DFT results

## orthorhombic Zr₃SiC in Cmcm
r2SCAN+SOC results
electronic density of states near the Fermi level (within about 0.4 eV): 0.575 states/eV per atom

## orthorhombic SrAgBi in Pnma
AM05 results
remark: doubtful: it includes the strain energy of another functional's geometry
formation energy from the elements: -0.64 eV per atom